Calculated properties

Within r2SCAN meta-GGA, Sc₂SnC (space group R-3m) is found to have an unscreened free-carrier plasma energy ħω_p of 4.76 eV, a smallest eigenvalue of the unscreened plasma frequency tensor of 1.88 eV, an energy of the lowest plasmon mode of 13.01 eV, an onset of interband transitions of 0.63 eV, a quasi-static Q_LSPR (−ε1/ε2) at 633 nm of 0.17 and a solar absorptivity of the opaque material of 47 %.
Sr₃Pt₄Ga₇ (space group C2/m) was studied in r2SCAN meta-GGA, where its unscreened free-carrier plasma energy ħω_p equals 3.69 eV, its smallest eigenvalue of the unscreened plasma frequency tensor equals 2.61 eV, its energy of the lowest plasmon mode equals 13.12 eV, its quasi-static Q_LSPR (−ε1/ε2) at 633 nm equals 0.56, its solar absorptivity of the opaque material equals 33 % and its visible light transmission (VLT) through a 10 nm film equals 26 %.